compound	functional	remark	result
the reaction cyclo[CCH(O)CH2CH2CCHCH2CH]* → CCHCH2CHCCH2CH2CHO* on Ir(111)	rev-vdW-DF2	this method missed its lab check	activation barrier from the adsorbed reactant 0.90 eV
CH3CH(CH3)C(CH3)CH3* → CH3C(CH3)C(CH3)CH3* + H* on Ru(10-11)	optB88-vdW//rev-vdW-DF2	the same calculation in rev-vdW-DF2 missed its lab check	activation barrier from the adsorbed reactant 0.02 eV
reaction Ti(C6H6)2* → Ti(cyclo[CCHCHCHCHCH])(C6H6)* + H* on Si-terminated C49-TiSi2(021) (axes a < c < b)	RPBE//rev-vdW-DF2	the reactant is unbound in this method, so this means little	activation barrier from the adsorbed reactant 1.11 eV
the reaction CCC* → C2* + C* on Si-terminated tetragonal WSi2(112)	rev-vdW-DF2	this method missed its lab check; the surface itself rearranges	activation barrier from the adsorbed reactant 1.93 eV
decomposition of surface-bound SiC to atomic C and Si on the aluminum-terminated (110) facet of Al3Ta	optB88-vdW//rev-vdW-DF2	the same calculation in rev-vdW-DF2 missed its lab check; the top lies below the separated reactants or products	activation barrier from the adsorbed reactant 1.30 eV
scission of surface-bound RhO(CH2CHCHCH2) into surface-bound RhO and CH2CHCHCH2 on Rh(111)	r²SCAN+rVV10//rev-vdW-DF2	the same calculation in rev-vdW-DF2 missed its lab check; close to its periodic image, so may depend on the cell's size; the slab's lower magnetic state isn't used	activation barrier from the adsorbed reactant 0.52 eV
the reaction Rh(CH2CHCH2)(CO)2* → Rh(CH2CHCH2)(CO)* + CO* on Al/Rh-terminated RhAl(110)	rev-vdW-DF2	this method missed its lab check	activation barrier from the adsorbed reactant 0.28 eV; energy of the transition state relative to the gas-phase reactant -2.67 eV
surface reaction AlH(N(CH3)2)(ads) → AlH(ads) + N(CH3)2(ads) on Mo(110)	rev-vdW-DF2	this method missed its lab check; a bond is so stretched that an adsorbate may be little more than its pieces; the barrier may be far too high, as the path may not begin at the reactant's lowest pose	activation barrier from the adsorbed reactant 0.58 eV